DFT results

r²SCAN predicts that a Ga atom (neighbours O at 1.89, 1.89 and 1.94 Å; nearest metal In at 2.99 Å; 1.88 Å from the defect) with the most spin in its sphere at an O vacancy holding one H (charge 0; as H on metal; the missing O was bonded to 2 In and 1 Ga; nearest metals Ga at 1.9 Å, In at 2.3 Å, Zn at 2.7 Å, In at 2.7 Å and In at 3.6 Å) in a-InGaZnO4 obtained at a quenching rate of 270 K ps⁻¹ (remark: a learned potential made the glass; it may ionize in a larger cell; this form is never the stable one in HSE06) has a s-channel spin population in the atom's projector augmented-wave sphere of 0.208 electrons, a p-orbital spin population in the atom's PAW sphere of 0.134 electrons and a d contribution to the atomic spin moment inside the PAW sphere of -0.006 electrons.

LAK on r2SCAN geometries predicts that an In atom (neighbours O at 2.09, 2.10, 2.11 and 2.25 Å; nearest metal Ga at 3.24 Å; 2.02 Å from the defect) with the most spin in its sphere at an O vacancy with one H 3.0 Å away (charge 0; as H on metal; the missing O was bonded to 2 In, 1 Ga and 1 Zn; the metals nearest to the vacant site are In at 1.9 Å, In at 2.0 Å, In at 2.6 Å, In at 2.9 Å and In at 3.4 Å) in amorphous In-Ga-Zn-O (In:Ga:Zn = 2:3:1) (remark: a learned potential made the glass; the structure isn't a minimum in HSE06; this form is never the stable one in HSE06) has a s-channel spin population in the atom's projector augmented-wave sphere of 0.063 electrons, a p-orbital spin population in the atom's PAW sphere of 0.039 electrons and a d contribution to the atomic spin moment inside the PAW sphere of 0.013 electrons.

r²SCAN predicts that a Zn atom (neighbours O at 1.95, 1.96, 2.05, 2.12 and 2.45 Å; nearest metal Zn at 2.87 Å; 5.66 Å from the defect) at an O vacancy holding one H (charge 0; as H on metal; the missing O was bonded to 3 In; nearest metals In at 2.1 Å, In at 2.2 Å, In at 2.8 Å, In at 3.5 Å and Zn at 3.6 Å) in a-In-Zn-O (cation ratio In:Zn = 1:5) (remark: a learned potential made the glass; it may ionize in a larger cell; this form is never the stable one in HSE06) has a s-channel spin population in the atom's projector augmented-wave sphere of 0.002 electrons, a p-orbital spin population in the atom's PAW sphere of 0.002 electrons and a d contribution to the atomic spin moment inside the PAW sphere of 0.002 electrons.

LAK on r2SCAN geometries gives an O atom (neighbours Ga at 1.87 Å (which has 4 O), Zn at 2.02 Å (3 O), Zn at 2.10 Å (4 O), Ga at 2.31 Å (4 O); 2.75 Å from the defect) at an O vacancy holding one H (charge 0; as H on metal; the missing O was bonded to 2 Ga and 1 Zn; nearest metals Zn at 1.7 Å, Ga at 1.8 Å, Ga at 2.2 Å, Zn at 3.8 Å and Zn at 3.8 Å) in a-Ga-Zn-O (cation ratio Ga:Zn = 2:1) (remark: a learned potential made the glass; the structure isn't a minimum in HSE06; it may ionize in a larger cell; this form is never the stable one in HSE06) a s-channel spin population in the atom's projector augmented-wave sphere of 0.012 electrons and a p-orbital spin population in the atom's PAW sphere of 0.042 electrons.